DFT results

formula  symmetry  theory  valence-band spin splitting [meV]  conduction-band spin splitting Δ_c [meV]
Sr2CaTi3O9  Fmm2  r²SCAN with spin–orbit coupling  0.00  7